Calculated properties

DFT (PBE) gives GeHfO8SiZr in Pm, monoclinic a mean separation ⟨d⟩ between silicon and its 5 closest neighbors of 1.772 Å and a mean separation ⟨d⟩ between germanium and its 5 closest neighbors of 1.844 Å.